Relaxed structures from a DFT study of the reaction Ta-N-H* + AlCl3 → Ta-N-AlCl2* + HCl (next cycle's ligand exchange; following N-H* + TaCl5 → N-TaCl4* + HCl and then N-TaCl4* + NH3 → N-TaCl3(NH2)* + HCl and then N-TaCl3(NH2)* + NH3 → N-TaCl2(NH2)2* + HCl and then N-TaCl2(NH2)2* + NH3 → N-TaCl(NH2)3* + HCl and then N-TaCl(NH2)3* + NH3 → N-Ta(NH2)4* + HCl; the grafted Ta is bonded to one NH of the surface) on β-Si3N4(0001) with 6.0 NH2 and 6.0 NH per nm²

They can include metastable forms, forms that only their symmetry keeps from distorting, and reference structures, such as a clean host or a free molecule. Many lattices were held, and may come from another functional. Learned potentials proposed many of the starting structures, and made any amorphous part.

A slab (1 Al, 3 Cl, 52 H, 73 N, 45 Si and 1 Ta atoms), relaxed in r2SCAN+rVV10 with the first 60 atoms held:
175
Lattice="13.1581 0 0 -6.5791 11.3953 0 0 0 27.5" pbc="T T F"
H 10.907 0.976 6
H 6.859 1.361 6
H 1.971 1.461 6
H 4.328 4.775 6
H 0.28 5.159 6
H 8.55 5.26 6
H -2.251 8.573 6
H 6.859 8.958 6
H 1.971 9.058 6
H 4.546 1.866 6.36
H -0.657 2.727 6.36
H 9.268 3.005 6.359
H -2.033 5.664 6.36
H 5.922 6.525 6.36
H 2.69 6.803 6.359
H 4.546 9.463 6.36
H -0.657 10.323 6.36
H -3.89 10.602 6.359
N 8.772 0 7.197
Si 10.487 0.212 7.197
Si 7.731 1.378 7.197
Si 1.52 2.207 7.197
N -0.203 2.392 7.197
N 4.609 2.426 7.197
N 8.752 2.779 7.197
N 2.193 3.798 7.197
Si 3.908 4.011 7.197
Si 1.152 5.177 7.197
Si 8.099 6.006 7.197
N -1.97 6.225 7.197
N 6.376 6.19 7.197
N 2.173 6.577 7.197
N -4.386 7.597 7.197
Si -2.672 7.809 7.197
Si 7.731 8.975 7.197
Si 1.52 9.804 7.197
N -0.203 9.989 7.197
N 4.609 10.023 7.197
N -4.406 10.375 7.197
N 4.386 0 8.649
N 10.985 1.02 8.649
N 1.97 1.372 8.649
N 6.782 1.406 8.649
Si 5.059 1.591 8.649
Si -1.152 2.42 8.649
Si 9.251 3.586 8.649
N -2.193 3.798 8.649
N 4.406 4.818 8.649
N 0.203 5.205 8.649
N 8.549 5.171 8.649
Si -1.52 5.39 8.649
Si 5.427 6.218 8.649
Si 2.672 7.384 8.649
N 4.386 7.597 8.649
N -2.173 8.617 8.649
N 1.97 8.969 8.649
N 6.782 9.003 8.649
Si 5.059 9.188 8.649
Si -1.152 10.017 8.649
Si -3.908 11.183 8.649
N 8.772 -0.001 10.134
Si 10.493 0.202 10.103
Si 7.738 1.391 10.104
Si 1.505 2.208 10.103
N -0.219 2.392 10.094
N 4.621 2.414 10.097
N 8.76 2.792 10.095
N 2.193 3.799 10.131
Si 3.914 3.999 10.102
Si 1.156 5.186 10.102
Si 8.087 6.005 10.103
N -1.962 6.212 10.094
N 6.362 6.19 10.094
N 2.183 6.587 10.091
N -4.385 7.596 10.13
Si -2.665 7.798 10.102
Si 7.74 8.986 10.101
Si 1.504 9.805 10.096
N -0.22 9.989 10.094
N 4.615 10.01 10.094
N -4.399 10.39 10.095
Si 2.675 7.397 11.543
N 1.949 8.966 11.547
N 4.385 0.004 11.646
N 10.991 1.004 11.557
N 1.952 1.379 11.557
N 6.799 1.417 11.561
Si 5.08 1.589 11.56
Si -1.162 2.411 11.557
Si 9.246 3.6 11.559
N -2.193 3.799 11.645
N 4.411 4.803 11.557
N 0.213 5.225 11.556
N 8.528 5.172 11.556
Si -1.51 5.388 11.558
Si 5.423 6.204 11.556
N 4.39 7.594 11.65
N -2.17 8.601 11.557
N 6.796 9.015 11.553
Si 5.079 9.182 11.55
Si -1.169 10.007 11.553
Si -3.913 11.202 11.557
N -0.153 2.433 12.935
N 4.575 2.454 12.946
N 8.764 2.713 12.937
N 6.425 6.22 12.939
N -2.027 6.252 12.936
N 2.19 6.513 12.935
N -0.157 10.034 12.928
N 4.556 10.052 12.92
N -4.406 10.326 12.938
Si 10.485 0.233 13.026
Si 7.726 1.361 13.029
Si 1.541 2.21 13.023
Si 3.904 4.022 13.019
Si 1.139 5.15 13.018
Si 8.122 6.002 13.027
Si -2.69 7.826 13.022
Si 7.722 8.965 13.019
Si 1.534 9.826 12.991
N 2.2 3.801 13.173
N 8.762 7.6 13.18
N 2.201 11.39 13.19
H 4.157 1.822 13.631
H 9.511 2.677 13.633
H -0.49 3.108 13.624
H -2.455 5.623 13.62
H 2.986 6.39 13.565
H 6.074 6.873 13.638
H -3.652 10.284 13.625
H -0.495 10.716 13.609
H 4.316 9.43 13.684
H 1.684 7.865 14.086
N 10.941 1.109 14.436
N 6.735 1.275 14.442
N 2.11 1.39 14.428
N 4.346 4.934 14.431
N 0.147 5.105 14.424
N 8.695 5.166 14.417
N -2.235 8.724 14.427
N 1.896 8.844 14.383
N 6.717 8.959 14.437
H 11.919 1.362 14.502
H 8.393 4.207 14.526
H -0.545 5.838 14.52
H 1.812 0.436 14.579
H 6.084 2.032 14.602
H 5.343 5.079 14.551
H -1.242 8.873 14.557
H 6.258 9.843 14.63
H 10.638 0.636 15.283
H 7.253 1.052 15.284
H 2.071 1.93 15.283
H 3.961 4.549 15.29
H 0.663 4.989 15.289
H 8.553 5.677 15.281
H -2.668 8.395 15.282
H 7.207 8.627 15.264
H 4 6.927 15.539
H 4.872 8.276 15.595
N 4.191 7.738 16.145
H -0.084 10.267 16.18
Ta 2.251 8.926 16.271
N 0.669 9.996 16.803
N 3.526 10.338 16.893
Cl 7.188 6.816 17.123
N 1.687 7.251 17.161
H 3.186 11.237 17.21
H 4.38 10.117 17.394
H 2.278 6.485 17.468
Al 5.108 7.014 17.639
H 0.766 7.163 17.57
H 0.469 10.347 17.733
Cl 4.226 5.079 17.959
Cl 4.899 8.314 19.303

A slab (1 Al, 3 Cl, 52 H, 73 N, 45 Si and 1 Ta atoms), relaxed in r2SCAN+rVV10 with the first 60 atoms held:
175
Lattice="13.1581 0 0 -6.5791 11.3953 0 0 0 27.5" pbc="T T F"
H 10.907 0.976 6
H 6.859 1.361 6
H 1.971 1.461 6
H 4.328 4.775 6
H 0.28 5.159 6
H 8.55 5.26 6
H -2.251 8.573 6
H 6.859 8.958 6
H 1.971 9.058 6
H 4.546 1.866 6.36
H -0.657 2.727 6.36
H 9.268 3.005 6.359
H -2.033 5.664 6.36
H 5.922 6.525 6.36
H 2.69 6.803 6.359
H 4.546 9.463 6.36
H -0.657 10.323 6.36
H -3.89 10.602 6.359
N 8.772 0 7.197
Si 10.487 0.212 7.197
Si 7.731 1.378 7.197
Si 1.52 2.207 7.197
N -0.203 2.392 7.197
N 4.609 2.426 7.197
N 8.752 2.779 7.197
N 2.193 3.798 7.197
Si 3.908 4.011 7.197
Si 1.152 5.177 7.197
Si 8.099 6.006 7.197
N -1.97 6.225 7.197
N 6.376 6.19 7.197
N 2.173 6.577 7.197
N -4.386 7.597 7.197
Si -2.672 7.809 7.197
Si 7.731 8.975 7.197
Si 1.52 9.804 7.197
N -0.203 9.989 7.197
N 4.609 10.023 7.197
N -4.406 10.375 7.197
N 4.386 0 8.649
N 10.985 1.02 8.649
N 1.97 1.372 8.649
N 6.782 1.406 8.649
Si 5.059 1.591 8.649
Si -1.152 2.42 8.649
Si 9.251 3.586 8.649
N -2.193 3.798 8.649
N 4.406 4.818 8.649
N 0.203 5.205 8.649
N 8.549 5.171 8.649
Si -1.52 5.39 8.649
Si 5.427 6.218 8.649
Si 2.672 7.384 8.649
N 4.386 7.597 8.649
N -2.173 8.617 8.649
N 1.97 8.969 8.649
N 6.782 9.003 8.649
Si 5.059 9.188 8.649
Si -1.152 10.017 8.649
Si -3.908 11.183 8.649
Si 10.493 0.202 10.103
Si 7.738 1.391 10.104
Si 1.505 2.208 10.103
N -0.219 2.392 10.094
N 4.621 2.415 10.097
N 8.76 2.791 10.095
N 2.193 3.799 10.131
Si 3.914 3.999 10.103
Si 1.157 5.186 10.102
Si 8.087 6.006 10.103
N -1.961 6.213 10.094
N 6.361 6.19 10.095
N 2.183 6.587 10.092
N -4.385 7.597 10.129
Si -2.665 7.798 10.102
Si 7.74 8.987 10.1
Si 1.504 9.805 10.095
N -0.22 9.989 10.094
N 4.615 10.009 10.094
N -4.399 10.39 10.095
N 2.193 11.394 10.134
Si 2.675 7.396 11.545
N 1.95 8.966 11.547
Si 5.077 9.181 11.55
N 4.385 0.004 11.646
N 10.992 1.002 11.556
N 1.952 1.378 11.556
N 6.798 1.417 11.561
Si 5.079 1.589 11.56
Si -1.162 2.411 11.557
Si 9.246 3.601 11.558
N -2.193 3.8 11.646
N 4.409 4.804 11.558
N 0.213 5.224 11.556
N 8.531 5.174 11.554
Si -1.509 5.388 11.558
Si 5.424 6.202 11.56
N -2.169 8.602 11.556
N 6.794 9.015 11.552
Si -1.169 10.008 11.552
Si -3.913 11.201 11.557
N 4.39 7.593 11.652
N -0.155 2.43 12.936
N 4.575 2.455 12.946
N 8.761 2.716 12.937
N 6.427 6.208 12.943
N -2.021 6.255 12.937
N 2.189 6.514 12.937
N -0.158 10.032 12.929
N 4.553 10.05 12.922
N -4.407 10.325 12.936
Si 10.484 0.235 13.025
Si 7.725 1.363 13.028
Si 1.538 2.209 13.022
Si 3.902 4.022 13.019
Si 1.139 5.15 13.019
Si 8.125 6.001 13.026
Si -2.688 7.827 13.021
Si 7.722 8.962 13.015
Si 1.533 9.827 12.99
N 2.198 3.799 13.171
N 8.765 7.6 13.174
N 2.2 11.391 13.187
H 4.161 1.822 13.633
H 9.508 2.682 13.633
H -0.494 3.101 13.628
H -2.454 5.626 13.619
H 2.981 6.395 13.574
H -3.654 10.284 13.625
H -0.497 10.715 13.608
H 6.074 6.847 13.653
H 4.262 9.421 13.662
H 1.686 7.872 14.097
N 10.931 1.112 14.435
N 6.735 1.273 14.442
N 2.105 1.386 14.429
N 4.323 4.928 14.442
N 0.149 5.106 14.427
N 8.722 5.175 14.412
N -2.242 8.725 14.429
N 1.902 8.853 14.386
N 6.717 8.949 14.434
H 11.91 1.353 14.525
H 8.403 4.224 14.54
H -0.547 5.835 14.519
H 1.798 0.434 14.575
H 6.093 2.038 14.606
H 5.312 5.079 14.611
H -1.253 8.871 14.58
H 6.222 9.822 14.589
H 10.591 0.665 15.282
H 7.259 1.05 15.28
H 2.043 1.924 15.284
H 3.907 4.524 15.276
H 0.666 4.997 15.292
H 8.583 5.695 15.272
H -2.702 8.42 15.279
H 7.244 8.728 15.275
H 4.826 8.29 15.501
H 3.976 6.947 15.729
H -0.097 10.316 16.117
N 4.204 7.838 16.186
Ta 2.229 8.964 16.279
N 0.608 9.996 16.772
N 3.45 10.405 16.92
Cl 6.598 5.789 17.002
N 1.718 7.281 17.192
H 4.409 10.271 17.224
H 3.099 11.287 17.27
H 0.771 7.144 17.522
Al 5.382 7.445 17.623
H 0.348 10.296 17.705
H 2.359 6.737 17.76
Cl 6.587 9.205 17.873
Cl 4.274 6.936 19.362

A slab (1 Al, 3 Cl, 52 H, 73 N, 45 Si and 1 Ta atoms), relaxed in r2SCAN+rVV10 with the first 60 atoms held:
175
Lattice="13.1581 0 0 -6.5791 11.3953 0 0 0 27.5" pbc="T T F"
H 10.907 0.976 6
H 6.859 1.361 6
H 1.971 1.461 6
H 4.328 4.775 6
H 0.28 5.159 6
H 8.55 5.26 6
H -2.251 8.573 6
H 6.859 8.958 6
H 1.971 9.058 6
H 4.546 1.866 6.36
H -0.657 2.727 6.36
H 9.268 3.005 6.359
H -2.033 5.664 6.36
H 5.922 6.525 6.36
H 2.69 6.803 6.359
H 4.546 9.463 6.36
H -0.657 10.323 6.36
H -3.89 10.602 6.359
N 8.772 0 7.197
Si 10.487 0.212 7.197
Si 7.731 1.378 7.197
Si 1.52 2.207 7.197
N -0.203 2.392 7.197
N 4.609 2.426 7.197
N 8.752 2.779 7.197
N 2.193 3.798 7.197
Si 3.908 4.011 7.197
Si 1.152 5.177 7.197
Si 8.099 6.006 7.197
N -1.97 6.225 7.197
N 6.376 6.19 7.197
N 2.173 6.577 7.197
N -4.386 7.597 7.197
Si -2.672 7.809 7.197
Si 7.731 8.975 7.197
Si 1.52 9.804 7.197
N -0.203 9.989 7.197
N 4.609 10.023 7.197
N -4.406 10.375 7.197
N 4.386 0 8.649
N 10.985 1.02 8.649
N 1.97 1.372 8.649
N 6.782 1.406 8.649
Si 5.059 1.591 8.649
Si -1.152 2.42 8.649
Si 9.251 3.586 8.649
N -2.193 3.798 8.649
N 4.406 4.818 8.649
N 0.203 5.205 8.649
N 8.549 5.171 8.649
Si -1.52 5.39 8.649
Si 5.427 6.218 8.649
Si 2.672 7.384 8.649
N 4.386 7.597 8.649
N -2.173 8.617 8.649
N 1.97 8.969 8.649
N 6.782 9.003 8.649
Si 5.059 9.188 8.649
Si -1.152 10.017 8.649
Si -3.908 11.183 8.649
Si 10.491 0.201 10.102
Si 7.738 1.386 10.102
Si 1.503 2.208 10.101
N -0.222 2.392 10.097
N 4.617 2.412 10.094
N 8.763 2.789 10.097
N 2.19 3.799 10.13
Si 3.912 3.997 10.1
Si 1.156 5.189 10.103
Si 8.089 6.012 10.101
N -1.959 6.213 10.097
N 6.363 6.19 10.092
N 2.183 6.588 10.092
N -4.382 7.601 10.126
Si -2.661 7.799 10.104
Si 7.739 8.987 10.101
Si 1.504 9.803 10.099
N -0.22 9.989 10.094
N 4.617 10.01 10.095
N -4.4 10.391 10.094
N 2.193 11.391 10.128
Si 2.675 7.396 11.546
N 4.382 0.002 11.649
N 10.979 1.005 11.558
N 1.951 1.378 11.554
N 6.797 1.406 11.552
Si 5.08 1.587 11.555
Si -1.169 2.407 11.558
Si 9.246 3.612 11.55
N 4.41 4.8 11.552
N 0.218 5.234 11.563
N 8.541 5.189 11.553
Si -1.504 5.394 11.564
Si 5.419 6.203 11.552
N 4.39 7.596 11.646
N -2.157 8.598 11.559
N 1.942 8.963 11.555
N 6.796 9.007 11.554
Si 5.08 9.183 11.553
Si -1.166 10.01 11.553
Si -3.918 11.2 11.556
N -2.191 3.805 11.655
N -0.156 2.416 12.937
N 4.575 2.453 12.939
N 8.718 2.743 12.92
N 6.419 6.206 12.935
N 2.208 6.512 12.946
N -0.161 10.047 12.941
N 4.567 10.058 12.927
N -4.425 10.328 12.935
Si 10.467 0.225 13.028
Si 7.713 1.375 13.031
Si 1.542 2.208 13.018
Si 3.906 4.019 13.017
Si 1.149 5.155 13.026
Si 8.112 6.009 13.023
N -2.015 6.26 12.953
Si -2.685 7.837 13.029
Si 7.719 8.956 13.023
Si 1.534 9.824 13.005
N 8.763 0.011 13.171
N 2.2 3.797 13.171
N -4.385 7.594 13.171
H 3.025 6.343 13.547
H 4.151 1.821 13.619
H -0.495 3.098 13.615
H -2.428 5.622 13.633
H 6.078 6.88 13.623
H -3.67 10.281 13.62
H -0.462 10.801 13.563
H 4.28 9.434 13.677
H 9.177 3.077 13.758
H 2.073 7.905 14.084
N 6.764 1.322 14.448
N 2.109 1.383 14.422
N 4.319 4.946 14.41
N 0.193 5.098 14.444
N 8.621 5.167 14.441
N -2.264 8.768 14.405
N 2.026 8.901 14.388
N 6.728 8.871 14.435
H -1.405 9.293 14.449
N 11.006 0.904 14.525
H 11.972 1.215 14.505
H 1.802 0.432 14.577
H 6.023 1.977 14.636
H 5.286 5.176 14.583
H -0.651 5.623 14.598
H 6.119 9.649 14.65
H 8.058 4.393 14.769
H 10.44 1.635 14.94
H 7.011 0.724 15.225
H 0.465 4.534 15.234
H 8.928 5.729 15.225
H 2.102 1.92 15.279
H 3.82 4.728 15.263
H 7.216 8.558 15.265
H -2.74 8.665 15.29
H -0.441 8.015 15.563
H 3.913 10.91 15.929
H 0.571 6.855 15.968
N 0.153 7.713 16.344
Ta 1.95 9.129 16.314
N 3.475 10.314 16.649
Cl -2.203 5.554 16.909
N 0.564 10.435 16.905
H -0.377 10.176 17.188
H 0.808 11.328 17.313
N 2.66 7.612 17.372
H 3.865 10.549 17.556
Al -1.064 7.211 17.69
H 3.615 7.606 17.706
H 2.091 6.986 17.933
Cl -2.379 8.89 17.961
Cl 0.019 6.634 19.423

A slab (1 Al, 3 Cl, 52 H, 73 N, 45 Si and 1 Ta atoms), relaxed in r2SCAN+rVV10 with the first 60 atoms held:
175
Lattice="13.1581 0 0 -6.5791 11.3953 0 0 0 27.5" pbc="T T F"
H 10.907 0.976 6
H 6.859 1.361 6
H 1.971 1.461 6
H 4.328 4.775 6
H 0.28 5.159 6
H 8.55 5.26 6
H -2.251 8.573 6
H 6.859 8.958 6
H 1.971 9.058 6
H 4.546 1.866 6.36
H -0.657 2.727 6.36
H 9.268 3.005 6.359
H -2.033 5.664 6.36
H 5.922 6.525 6.36
H 2.69 6.803 6.359
H 4.546 9.463 6.36
H -0.657 10.323 6.36
H -3.89 10.602 6.359
N 8.772 0 7.197
Si 10.487 0.212 7.197
Si 7.731 1.378 7.197
Si 1.52 2.207 7.197
N -0.203 2.392 7.197
N 4.609 2.426 7.197
N 8.752 2.779 7.197
N 2.193 3.798 7.197
Si 3.908 4.011 7.197
Si 1.152 5.177 7.197
Si 8.099 6.006 7.197
N -1.97 6.225 7.197
N 6.376 6.19 7.197
N 2.173 6.577 7.197
N -4.386 7.597 7.197
Si -2.672 7.809 7.197
Si 7.731 8.975 7.197
Si 1.52 9.804 7.197
N -0.203 9.989 7.197
N 4.609 10.023 7.197
N -4.406 10.375 7.197
N 4.386 0 8.649
N 10.985 1.02 8.649
N 1.97 1.372 8.649
N 6.782 1.406 8.649
Si 5.059 1.591 8.649
Si -1.152 2.42 8.649
Si 9.251 3.586 8.649
N -2.193 3.798 8.649
N 4.406 4.818 8.649
N 0.203 5.205 8.649
N 8.549 5.171 8.649
Si -1.52 5.39 8.649
Si 5.427 6.218 8.649
Si 2.672 7.384 8.649
N 4.386 7.597 8.649
N -2.173 8.617 8.649
N 1.97 8.969 8.649
N 6.782 9.003 8.649
Si 5.059 9.188 8.649
Si -1.152 10.017 8.649
Si -3.908 11.183 8.649
Si 10.493 0.202 10.103
Si 7.738 1.391 10.104
Si 1.505 2.208 10.102
N -0.219 2.392 10.094
N 4.621 2.414 10.097
N 8.76 2.791 10.095
N 2.193 3.799 10.131
Si 3.914 3.998 10.102
Si 1.156 5.187 10.102
Si 8.087 6.005 10.104
N -1.962 6.212 10.094
N 6.361 6.19 10.094
N 2.183 6.587 10.091
N -4.385 7.596 10.13
Si -2.665 7.798 10.103
Si 7.74 8.986 10.101
Si 1.504 9.805 10.096
N -0.22 9.988 10.094
N 4.615 10.01 10.094
N -4.398 10.39 10.095
N 2.193 11.394 10.134
Si 2.674 7.397 11.543
N 1.949 8.966 11.548
Si 5.079 9.182 11.55
N 4.386 0.004 11.646
N 10.991 1.003 11.556
N 1.953 1.378 11.556
N 6.799 1.417 11.561
Si 5.08 1.589 11.56
Si -1.162 2.411 11.557
Si 9.246 3.6 11.559
N -2.194 3.799 11.646
N 4.411 4.803 11.556
N 0.213 5.225 11.556
N 8.528 5.172 11.557
Si -1.51 5.388 11.558
Si 5.422 6.205 11.556
N 4.389 7.595 11.649
N -2.17 8.601 11.558
N 6.796 9.016 11.553
Si -1.169 10.007 11.554
Si -3.912 11.201 11.556
N -0.153 2.433 12.935
N 4.575 2.454 12.945
N 8.763 2.713 12.937
N 6.424 6.222 12.938
N -2.027 6.252 12.936
N 2.191 6.512 12.935
N -0.157 10.032 12.931
N 4.555 10.052 12.92
N -4.404 10.326 12.937
Si 10.485 0.233 13.025
Si 7.726 1.361 13.029
Si 1.541 2.21 13.022
Si 3.904 4.021 13.018
Si 1.139 5.15 13.018
Si 8.121 6.002 13.028
Si -2.691 7.825 13.022
Si 7.722 8.966 13.018
Si 1.534 9.825 12.993
N 2.2 3.8 13.172
N 8.762 7.6 13.179
N 2.2 11.39 13.189
H 4.156 1.822 13.63
H 9.511 2.677 13.632
H -0.49 3.108 13.623
H -2.453 5.622 13.621
H 2.988 6.386 13.564
H 6.073 6.876 13.636
H -3.65 10.282 13.624
H -0.495 10.717 13.609
H 4.308 9.428 13.68
H 1.7 7.865 14.092
N 10.941 1.11 14.434
N 6.735 1.273 14.441
N 2.108 1.387 14.426
N 4.347 4.934 14.43
N 0.148 5.105 14.424
N 8.691 5.167 14.419
N -2.238 8.722 14.429
N 1.905 8.847 14.386
N 6.717 8.963 14.436
H 11.919 1.36 14.503
H 8.391 4.207 14.526
H 5.345 5.079 14.547
H -0.542 5.839 14.522
H 1.811 0.432 14.572
H 6.084 2.028 14.61
H -1.245 8.868 14.562
H 6.256 9.848 14.622
H 10.634 0.644 15.283
H 7.247 1.034 15.282
H 2.063 1.924 15.283
H 3.965 4.549 15.29
H 0.665 4.987 15.288
H 8.548 5.677 15.284
H -2.675 8.391 15.282
H 7.209 8.64 15.265
H 4.022 6.931 15.544
H 4.891 8.283 15.585
N 4.216 7.746 16.143
H -0.093 10.215 16.171
Ta 2.266 8.921 16.274
N 0.669 9.974 16.796
N 3.521 10.337 16.918
Cl 7.229 6.861 17.123
N 1.716 7.236 17.154
H 3.177 11.246 17.2
H 4.361 10.124 17.446
H 2.318 6.479 17.461
Al 5.145 7.029 17.634
H 0.799 7.139 17.57
H 0.463 10.339 17.719
Cl 4.288 5.083 17.947
Cl 4.918 8.315 19.308

A slab (52 H, 73 N, 45 Si and 1 Ta atoms), relaxed in r2SCAN+rVV10 with the first 60 atoms held:
171
Lattice="13.1581 0 0 -6.5791 11.3953 0 0 0 27.5" pbc="T T F"
H 10.907 0.976 6
H 6.859 1.361 6
H 1.971 1.461 6
H 4.328 4.775 6
H 0.28 5.159 6
H 8.55 5.26 6
H -2.251 8.573 6
H 6.859 8.958 6
H 1.971 9.058 6
H 4.546 1.866 6.36
H -0.657 2.727 6.36
H 9.268 3.005 6.359
H -2.033 5.664 6.36
H 5.922 6.525 6.36
H 2.69 6.803 6.359
H 4.546 9.463 6.36
H -0.657 10.323 6.36
H -3.89 10.602 6.359
N 8.772 0 7.197
Si 10.487 0.212 7.197
Si 7.731 1.378 7.197
Si 1.52 2.207 7.197
N -0.203 2.392 7.197
N 4.609 2.426 7.197
N 8.752 2.779 7.197
N 2.193 3.798 7.197
Si 3.908 4.011 7.197
Si 1.152 5.177 7.197
Si 8.099 6.006 7.197
N -1.97 6.225 7.197
N 6.376 6.19 7.197
N 2.173 6.577 7.197
N -4.386 7.597 7.197
Si -2.672 7.809 7.197
Si 7.731 8.975 7.197
Si 1.52 9.804 7.197
N -0.203 9.989 7.197
N 4.609 10.023 7.197
N -4.406 10.375 7.197
N 4.386 0 8.649
N 10.985 1.02 8.649
N 1.97 1.372 8.649
N 6.782 1.406 8.649
Si 5.059 1.591 8.649
Si -1.152 2.42 8.649
Si 9.251 3.586 8.649
N -2.193 3.798 8.649
N 4.406 4.818 8.649
N 0.203 5.205 8.649
N 8.549 5.171 8.649
Si -1.52 5.39 8.649
Si 5.427 6.218 8.649
Si 2.672 7.384 8.649
N 4.386 7.597 8.649
N -2.173 8.617 8.649
N 1.97 8.969 8.649
N 6.782 9.003 8.649
Si 5.059 9.188 8.649
Si -1.152 10.017 8.649
Si -3.908 11.183 8.649
N 8.772 -0.001 10.129
Si 10.493 0.201 10.103
Si 7.738 1.39 10.103
Si 1.505 2.208 10.102
N -0.22 2.391 10.095
N 4.618 2.414 10.095
N 8.76 2.792 10.094
N 2.192 3.799 10.131
Si 3.913 3.998 10.101
Si 1.159 5.188 10.102
Si 8.086 6.006 10.102
N -1.962 6.211 10.094
N 6.361 6.19 10.093
N 2.183 6.589 10.094
N -4.386 7.597 10.13
Si -2.665 7.797 10.101
Si 7.739 8.987 10.101
Si 1.506 9.805 10.099
N -0.219 9.989 10.092
N 4.617 10.009 10.097
N -4.4 10.391 10.095
Si -1.167 10.01 11.549
N 4.385 0.005 11.644
N 10.989 1.001 11.557
N 1.951 1.379 11.557
N 6.797 1.422 11.556
Si 5.079 1.591 11.558
Si -1.163 2.405 11.559
Si 9.245 3.598 11.559
N 10.965 3.796 11.646
N 4.41 4.803 11.554
N 0.215 5.221 11.556
N 8.533 5.173 11.555
Si -1.506 5.382 11.554
Si 5.419 6.205 11.555
Si 2.671 7.4 11.553
N -2.168 8.601 11.553
N 1.95 8.97 11.553
N 6.796 9.016 11.556
Si 5.076 9.185 11.557
Si -3.912 11.203 11.556
N 4.389 7.596 11.652
N -0.156 2.421 12.939
N 4.571 2.459 12.94
N 8.75 2.727 12.942
N -2.021 6.248 12.933
N 6.426 6.217 12.935
N 2.185 6.519 12.942
N -0.161 10.031 12.927
N 4.566 10.055 12.937
N -4.401 10.323 12.939
Si 10.48 0.235 13.029
Si 7.721 1.365 13.026
Si 1.537 2.211 13.021
Si 3.9 4.026 13.017
Si 1.141 5.158 13.019
Si 8.121 6.006 13.018
Si -2.68 7.822 13.014
Si 7.729 8.961 13.015
Si 1.53 9.822 13.004
N 8.773 0 13.172
N 2.196 3.801 13.179
N -4.384 7.598 13.18
H 4.165 1.826 13.63
H 9.508 2.669 13.625
H -0.505 3.082 13.634
H -2.441 5.616 13.616
H 2.969 6.42 13.592
H 6.087 6.895 13.618
H -3.645 10.283 13.624
H -0.498 10.722 13.599
H 4.258 9.435 13.682
H 1.718 7.925 14.247
N 10.892 1.128 14.438
N 6.727 1.27 14.427
N 2.104 1.383 14.429
N 4.333 4.948 14.417
N 0.144 5.107 14.428
N 8.682 5.178 14.426
N -2.21 8.713 14.422
N 1.921 8.92 14.432
N 6.733 8.891 14.431
H -0.53 5.855 14.527
H -1.211 8.854 14.517
H 1.787 0.433 14.568
H 11.869 1.329 14.602
H 6.079 2.018 14.626
H 8.386 4.221 14.563
H 5.316 5.135 14.565
H 6.111 9.67 14.609
H 10.426 0.781 15.274
H 7.171 0.898 15.259
H 2.033 1.924 15.281
H 3.877 4.656 15.272
H 0.665 4.983 15.288
H 8.631 5.713 15.283
H -2.599 8.343 15.281
H 7.254 8.658 15.268
H 4.646 8.225 15.733
H -0.36 10.201 16.009
Ta 2.213 9.313 16.323
N 4.177 8.805 16.423
N 0.38 10.119 16.698
N 2.888 11.088 17.054
H 4.835 9.004 17.167
H 8.867 0.406 17.443
H 3.843 11.227 17.36
N 1.765 7.74 17.462
H 0.07 10.574 17.548
H 2.453 7.111 17.847
H 0.852 7.594 17.869
